Simulation summary

When wurtzite GaSb in P63mc (+1.2% uniaxial strain along [11-20]) is calculated with PBE+D3, the average volume per atom is 29.8 A^3/atom.
When Cs2LiSbBr6 in Amm2, orthorhombic (+1.5% [001]/[100] shear strain) is calculated with PET-MAD-S 1.6 (machine-learned potential), the E_strain is 0.098 meV atom⁻¹ and the tangential stress is 0.099 GPa.
When Au6CdZrSe6 in R3, rhombohedral is calculated with PBE (remark: without LO-TO splitting), the ω_max(Γ) is 237 cm-1.
We ran LDA on AgCu3O2 in Cmce, orthorhombic (biaxial ε_∥ = -2%, (001) plane) and found that its CBM effective mass is 0.81 m_0.
When ScTaMo4 in F-43m, cubic is calculated with rSCAN, the density of states N(E) averaged over approximately E_F ± 0.2 eV is 0.467 states/eV per atom.
When Cd8Se3Te5 in Pm, monoclinic (ordering with Pm symmetry, 54% of pairs unlike) is calculated with HSE06, the computed E_g^dir is 1.233 eV.
When carbon dioxide (CO2) in P6222, hexagonal is calculated with HSE06, the computed E_g^dir is 8.619 eV.
We ran PBE on RbLaRu2O6 in P4/mmm and found that its density of states N(E) averaged over approximately E_F ± 0.2 eV is 0.696 states/eV per atom, its spin polarization near the Fermi level is 9.77 % and its maximum atom-resolved spin moment is 0.277 μ_B.
When Cd3SeTe2 in Imm2, orthorhombic (under 2 GPa) is calculated with LDA, the computed E_g^dir is 0.620 eV.
When Ti4Al2CP in P-3m1, trigonal is calculated with PBEsol, the average volume per atom is 14.9 A^3/atom.
When Sc3AlO6 in R3, rhombohedral is calculated with PBE, the density is 3.868 g/cc, the mean nearest-neighbour (NN) spacing is 1.990 Å, the cell parameter a is 5.238 Å, the unit-cell parameter c is 13.98 Å and the average Sc-site bond length (6 nearest neighbors) is 2.141 Å.
We ran MACE-MPA-0+D3(BJ) (machine-learned potential) on AlNbC2 in P63mc, hexagonal and found that its B_0 is 136 GPa.
When TaMoN2 in P-6m2, hexagonal (under 4 GPa) is calculated with BLYP, the density of states N(E) averaged over approximately E_F ± 0.2 eV is 0.443 states/eV per atom.
We ran PBE on Li2TaSbO6 in R-3 and found that its density is 6.340 g/cc, its mean nearest-neighbour (NN) spacing is 1.985 Å, its cell parameter a is 5.202 Å, its unit-cell parameter c is 13.83 Å and its average Li-site bond length (3 nearest neighbors) is 1.981 Å.
When KTiS2 in R-3m, rhombohedral (biaxial ε_∥ = -3%, (11-20) plane) is calculated with PBE, the magnetization M is 0.23 Bohr magnetons per atom.
When Li7BiO6 in R3, rhombohedral is calculated with PBEsol, the density is 4.258 g/cc, the mean nearest-neighbour (NN) spacing is 1.931 Å, the cell parameter a is 5.631 Å, the unit-cell parameter c is 15.06 Å and the average Bi-site bond length (6 nearest neighbors) is 2.127 Å.
When wurtzite indium arsenide (biaxial ε_∥ = -3%, (0001) plane) is calculated with PET-OMAD-S (machine-learned potential), the E_strain is 18.40 meV atom⁻¹ and the mean biaxial stress (tension positive) is -3.660 GPa.
When In3P2As in Imm2, orthorhombic is calculated with PBE, the B_0 is 55 GPa.
We ran LDA on vacancy-ordered double perovskite cesium hexachloroplatinate (+1% [111] uniaxial strain, lateral dimensions fixed) and found that its m_h* (harmonic average over directions) is 3.268 m_0.
We ran HSE06@PBE on Cs2PbCdBr6 in Pmm2, orthorhombic and found that its computed VBM–CBM gap is 1.13 eV.
We ran LDA on Pt4Au3 in R3m (+2% uniaxial strain along [0001]) and found that its avg. transverse strain ε_T is -0.661 %.
When PdNi3Si4 in Pm (+3% biaxial strain in the (001) plane) is calculated with PBEsol, the average volume per atom is 12.9 A^3/atom.
When K2Fe21C6 in Fm-3m is calculated with PBE, the magnetization M is 1.50 Bohr magnetons per atom.
When güggenite (MgCu2O3) (+3% (001) biaxial strain, out-of-plane dimension fixed) is calculated with CHGNet 0.3.0 (machine-learned potential), the E_strain is 12.61 meV atom⁻¹ and the mean biaxial stress (tension positive) is 6.108 GPa.
We ran r²SCAN on B5AlP4As2 in Cm, monoclinic and found that its formation energy per atom is -0.24 eV per atom.
When ScAlO3 in Imma is calculated with MACE-MPA-0 (machine-learned potential), the Debye temperature from elastic constants is 724.2 K.
In the lab, RuS2 (Pa-3) shows a band gap of 1.3 eV. We ran r²SCAN on pyrite-type ruthenium disulfide and found that its computed VBM–CBM gap is 0.88 eV.
We ran PBE0 on ZrSiC2 in R3m and found that its computed VBM–CBM gap is 2.42 eV.
When Y3Al2BN6 in P3m1, trigonal is calculated with PET-OMAD-S (machine-learned potential), the lowest zone-center optical phonon frequency (negative if imaginary) is -294.3 cm-1.
We ran r²SCAN on Pb2ZrSnSe6 in Cm, monoclinic (+2.25% [100]/[010] shear strain) and found that its CBM effective mass is 0.62 m_0.
We ran LDA+U on MnGeS2 in C2/m (-0.5% biaxial strain in the (001) plane) and found that its magnetization M is 0.00 Bohr magnetons per atom.
When W3MoSe2Te6 in Pm, monoclinic is calculated with PBE+D3(BJ), the cell parameter a is 6.244 Å, the b-axis length is 3.407 Å, the unit-cell parameter c is 13.29 Å, the density is 9.227 g/cc, the mean nearest-neighbour (NN) spacing is 2.645 Å and the lattice parameter β (conventional cell) is 90.07 deg.